First-principles data

With LAK on r2SCAN geometries, we obtain for In-site-doped InGaZnO4 (R3m, Al/(Al + In) = 4 at.%, N_Al = 4.9×10²⁰ cm⁻³) (Ga and Zn on separate crystal planes, periodically arranged neutral dopants, cell fixed to the undoped r2SCAN one, spin-orbit interaction omitted) (remark: not checked against measurements) a no. of free carriers per dopant (host conduction or valence band) of 0.00.
With TASK on r2SCAN geometries, we obtain for SiC (polytype 3C, space group F-43m, dopant Ga, C-site dopant occupancy 3.7%, concentration 1.8×10²¹ cm⁻³) (periodic neutral impurities, r2SCAN lattice of the undoped host, spin-orbit coupling neglected) (remark: not checked against measurements; one dopant per cell can't show mixed charge states) a no. of free carriers per dopant (host conduction or valence band) of 0.00.
Calculations on InGaZnO4 (R3m) with Tl on 25% of the In sites (3.1×10²¹ cm⁻³) (crystal with Ga and Zn in separate layers, periodic array of neutral dopants, at the undoped r2SCAN lattice, no spin-orbit coupling) with LAK on r2SCAN geometries (remark: not checked against measurements) yield a no. of free carriers per dopant (host conduction or valence band) of 0.00.
Calculations on InAs (F-43m) at a substitutional Bi doping level of 2.8×10²⁰ cm⁻³ (As-site dopant fraction x = 1.56%) (neutral dopants in a periodic supercell, lattice constants fixed at the undoped r2SCAN+rVV10 values, without SOC) with DFT (r2SCAN) (remark: not checked against measurements) yield a no. of free carriers per dopant (host conduction or valence band) of 0.00.
With DFT (r2SCAN), we obtain for In-site-doped InGaZnO4 (R3m, Sc/(Sc + In) = 6.25 at.%, N_Sc = 7.7×10²⁰ cm⁻³) (Ga and Zn on separate crystal planes, periodically arranged neutral dopants, cell fixed to the undoped r2SCAN one, spin-orbit interaction omitted) (remark: not checked against measurements) a no. of free carriers per dopant (host conduction or valence band) of 0.00.
With DFT (r2SCAN), we obtain for SiGe (F-43m) with a substitutional tin concentration of 1.5×10²¹ cm⁻³ (6.25% of the silicon sublattice) (ordered alloy, periodically repeated neutral dopants, lattice constants fixed at the undoped r2SCAN values, no SOC) (remark: not checked against measurements) a no. of free carriers per dopant (host conduction or valence band) of 0.00.
With LAK on r2SCAN geometries, we obtain for Si3Ge (P-4m2) with C on 0.694% of the Si sites (2.5×10²⁰ cm⁻³) (ordered alloy, periodic array of neutral dopants, site beside 4 Si, at the undoped r2SCAN lattice, site symmetry -42m, no spin-orbit coupling) (remark: not checked against measurements; another form is close in energy, and other methods may prefer it) a no. of free carriers per dopant (host conduction or valence band) of 0.00.
With TASK on r2SCAN geometries, we obtain for In-substituted β-Ga2O3 (C2/m, In on Ga sites, In/(In+Ga) = 4.17 at.%, 1.6×10²¹ cm⁻³) (periodically repeated neutral dopants, site with 6 O neighbors and point symmetry m, r2SCAN lattice constants of the pristine host, no SOC) (remark: not checked against measurements) a no. of free carriers per dopant (host conduction or valence band) of 0.00.
Calculations on SiC (polytype 3C, space group F-43m, dopant Sn, Si-site dopant occupancy 6.25%, concentration 3.0×10²¹ cm⁻³) (periodic neutral impurities, r2SCAN lattice of the undoped host, spin-orbit coupling neglected) with LAK on r2SCAN geometries (remark: not checked against measurements) yield a no. of free carriers per dopant (host conduction or valence band) of 0.00.
Calculations on Sc-substituted beta-Ga2O3 (C2/m, Ga-site fraction 1.67%, dopant concentration 6.3×10²⁰ cm⁻³) (r2SCAN cell dimensions of the dopant-free crystal, periodic neutral dopants on 6-coordinate sites with O ligands, spin-orbit effects excluded) with LAK on r2SCAN geometries (remark: not checked against measurements) yield a no. of free carriers per dopant (host conduction or valence band) of 0.00.
With LAK on r2SCAN geometries, we obtain for ZnO:Mg (P63mc, [Mg] = 2.6×10²¹ cm⁻³, 6.25% of Zn sites) (periodic neutral impurities, r2SCAN lattice of the undoped host, spin-orbit coupling neglected) (remark: not checked against measurements) a no. of free carriers per dopant (host conduction or valence band) of 0.00.
Calculations on 0.781 at.% Si-substituted Ge (Fd-3m, impurity density 3.4×10²⁰ cm⁻³) (neutral dopants arranged periodically, fixed undoped r2SCAN cell, without spin-orbit interaction, E_c evaluated at L) with TASK on r2SCAN geometries (remark: not checked against measurements) yield a no. of free carriers per dopant (host conduction or valence band) of 0.00.
With TASK on r2SCAN geometries, we obtain for Bi-substituted 4H-SiC (P63mc, dopant concentration 7.6×10²⁰ cm⁻³, 1.56% of Si positions) (neutral impurity under periodic boundary conditions, cubic-like (k) site surrounded by 4 C, site-symmetry group 3m, cell held at the undoped r2SCAN lattice, without spin-orbit coupling) (remark: not checked against measurements; another form is close in energy, and other methods may prefer it; one dopant per cell can't show mixed charge states) a no. of free carriers per dopant (host conduction or valence band) of 0.00.
Calculations on Pb-doped Ge (Fd-3m, 3.12 at.% substitutional Pb, 1.4×10²¹ cm⁻³) (neutral dopants arranged periodically, fixed undoped r2SCAN cell, without spin-orbit interaction, E_c evaluated at L) with TASK on r2SCAN geometries (remark: not checked against measurements) yield a no. of free carriers per dopant (host conduction or valence band) of 0.00.
Calculations on SnO2 (P42/mnm) with Nb on 4.17% of the Sn sites (1.1×10²¹ cm⁻³) (periodic array of neutral dopants, at the undoped r2SCAN lattice, no spin-orbit coupling) with HSE06 on r2SCAN geometries (remark: not checked against measurements; one dopant per cell can't show mixed charge states) yield a no. of free carriers per dopant (host conduction or valence band) of 0.00.
With LAK on r2SCAN geometries, we obtain for SiGe (F-43m) at a substitutional N doping level of 8.7×10²⁰ cm⁻³ (Ge-site dopant fraction x = 3.7%) (ordered alloy, neutral dopants in a periodic supercell, undoped r2SCAN lattice parameters, 3m site symmetry, without SOC) (remark: not checked against measurements; another form is close in energy, and other methods may prefer it; one dopant per cell can't show mixed charge states) a no. of free carriers per dopant (host conduction or valence band) of 0.00.